{"compound": "low-density amorphous InGaZnO4 (5.24 g/cm³)", "system": "O atom (bonded to 2 Ga and 1 Zn; 3.45 Å from the defect) at interstitial H (charge +1; as a hydroxyl; nearest metals Zn at 2.4 Å, Zn at 2.5 Å, In at 2.7 Å, Ga at 3.5 Å and In at 3.6 Å)", "method": "DFT (r2SCAN)", "remark": "such values missed their lab check; a learned potential made the glass", "quadrupole coupling C_Q of ¹⁷O [MHz]": -5.78, "field-gradient asymmetry η": 0.65}
{"compound": "amorphous InGaZnO_x (In/Ga/Zn molar ratio 1/3/6)", "system": "O atom (bonded to 4 Zn at 1.94 to 1.99 Å), defect-free, quenched sample 2", "method": "LAK on r2SCAN geometries", "remark": "such values missed their lab check; a learned potential made the glass", "quadrupole coupling C_Q of ¹⁷O [MHz]": 1.34}